Computed values

* trigonal Al4Ga2O9 (P-3c1): r²SCAN modulus of rigidity (G) 140 GPa, Young's modulus 354 GPa
* Sc5Pd2Ga5 (Immm), (114) surface: PBEsol E_vac − EF 4.02 eV
* Sn2O3 (R-3): r²SCAN+rVV10 computed bandgap energy 2.65 eV
* NbCrSi (P-62m), interstitial He: r²SCAN binding energy of a single interstitial He atom -4.09 eV, volume occupied by a single inserted He atom 6.2 Å3, change in total magnetic moment of the cell on adding one He atom -0.15 Bohr magnetons
* monoclinic Pd5B2 (C2/c), (311) surface: r²SCAN E_vac − EF 4.83 eV
* tetragonal Sn2Ga4RuGd2 (I4/mmm): r²SCAN incompressibility 79 GPa
* monoclinic ScSbTe3 (P2_1/m): r²SCAN+rVV10 net magnetization 0.00 Bohr magnetons per atom
* TiFe14Ga (Cmmm): r²SCAN volume 12.0 Å³ per atom
* hexagonal Ga6Ni4La (P-6m2): r²SCAN net magnetization 0.00 Bohr magnetons per atom
* rhombohedral Ru3TiBa4O12 (R-3m): r²SCAN volume 13.5 Å³ per atom
* monoclinic Ga4BaO7 (C2/c): a calculation of effective masses (r²SCAN on HSE06's structure, without spin-orbit coupling) magnitude of the exchange splitting of the conduction band edge 0.00 eV, energy separation to the next conduction band at the CBM 2.59 eV, closest approach in energy of the top valence band to the next lower band around the VBM 0.58 eV, minimum eigenvalue of the hole effective-mass tensor 0.84 m₀, absolute VBM offset between spin channels 0.00 eV, energy separation between the highest and second-highest valence bands at the VBM k-point 0.69 eV
* tetragonal InMg2AgTe4 (I-42m): a search for surface states (r²SCAN+rVV10) (remark: may differ on a face or cut of like energy) computed intrusion of empty surface bands into the bulk gap 0.00 eV, computed energy by which filled surface states extend into the bandgap 0.08 eV, computed total extent of surface states into the band gap 0.08 eV
* trigonal Zr16H (P3m1), spin-paired calculation: r²SCAN volume 22.3 Å³ per atom
* monoclinic SnLi2O3 (C2/c), neutral V_O: HSE06 change in net spin moment caused by a single vacancy 0.00 Bohr magnetons
* CaGaP (P4/nmm), (001) surface: r²SCAN E_vac − EF 3.86 eV
* paolovite (SnPd2), (210) surface: r²SCAN specific surface energy 1.10 J m-2
* orthorhombic Ga2CaS4 (Cccm): HSE06 computed minimum direct band gap 3.92 eV, computed band-gap energy (incl. SOC) 3.74 eV [experiment: Ga2CaS4 (orthorhombic, Fddd): band gap = 4.2 eV]
* orthorhombic AlMnHo (Imma): r²SCAN incompressibility 72 GPa
* orthorhombic YSeF (Cmcm): r²SCAN ΔHf -3.20 eV/atom
* orthorhombic Ag2K2GeS4 (Fddd): r²SCANh ΔHf -0.83 eV/atom
* cubic ZnMo (Fd-3m): HSE06 computed bandgap energy 0.00 eV
* rhombohedral GaSiSe3 (R-3): HSE06 computed bandgap energy 1.59 eV
* tetragonal AlFe7 (I4/mmm), (001) surface: r²SCAN r2SCAN-calculated oxygen adsorption energy ΔE_O -1.192 eV
* triclinic CuGe7As8Te20 (P1): r²SCAN+rVV10 density ρ 6.34 g/cm3, energy above the convex hull of competing phases 37 meV/atom, E_coh 2.98 eV/atom, electronic DOS g(EF) 0.29 per eV per atom
* monoclinic Pb5Co3Si (C2/m): r²SCAN ΔHf 0.29 eV/atom
* trigonal Hf2SrN3 (P-3m1), (0001) surface: r²SCAN specific surface energy 1.11 J m-2
* beta-ZnP2 (P2_1/c), Ni_i: r²SCAN, against HSE06's band edges donor ionization energy 1.41 eV, min(ET − EV, EC − ET) for the deepest defect level 0.03 eV
* orthorhombic Y8Si11 (Imm2), (123) surface: r²SCAN specific surface energy 1.06 J m-2
* rhombohedral CaGeN2 (R-3m): HSE06 computed bandgap energy 3.08 eV
* trigonal HgLa3O2 (P-3m1): r²SCAN incompressibility 83 GPa
* tetragonal Co4Mn3Ge (I4/mmm): r²SCAN computed bandgap energy 0.00 eV
* tetragonal Ga3Co (P4_2/mnm): r²SCAN net magnetization 0.00 Bohr magnetons per atom